Simulation summary

| Crystal | Space group | Case | Functional | Remark | Result |
|---|---|---|---|---|---|
| Mn3Fe2Ni5 | P4/mmm | - | DFT (PBE) | - | average DOS within approximately ±0.2 eV of the Fermi level 0.946 states/eV per atom; degree of spin polarisation around EF -64.07 %; maximum local spin moment 3.470 μ_B |
| Ge | - | sheet | DFT (PBE) | - | average DOS within approximately ±0.2 eV of the Fermi level 0.147 states/eV per atom; average in-plane Young's modulus Y2D 50.71 N/m |
| ordered Zr0.5Ti0.5WSi2 | Pm | +0.75% (001) biaxial strain | DFT (PBEsol) | - | average DOS within approximately ±0.2 eV of the Fermi level 0.657 states/eV per atom |
| BiSb3Te6 | Cm | (100) plane strained biaxially by +3%, remaining dimensions unchanged | DFT-LDA | doubtful | average DOS within approximately ±0.2 eV of the Fermi level 0.071 states/eV per atom |